DFT results

We ran r2SCAN on HSE06 geometries on a pair made of an interstitial H atom and an interstitial Fe atom in Si (charge +2, spin 3/2, about Cs symmetry, nucleus: Si with 4 Si at 2.34 to 2.36 Å, 4.54 Å from the atom with the most spin) and found that its site spin magnetisation (Voronoi-cell integration) is 0.014 electrons.